Simulation summary

At the QSGW level, Mg3ZnO4 (Pm-3m) shows a calculated energy band gap of 6.2 eV. At the PBE0-1/3 level, Cs3TaO2S2 (Imm2) (same cell size and shape as Cs3VO2S2) shows a calculated energy band gap of 5.5 eV. At the HSE06 hybrid DFT level, SrAg2S2 (I41/amd) (under uniaxial strain of -2% in the [110] direction) shows a calculated energy band gap of 3.0 eV. At the HSE06 hybrid DFT level, Tl2Ga3P3S3 (Pm) (same cell size and shape as Tl2In3P3S3) shows a calculated energy band gap of 1.0 eV.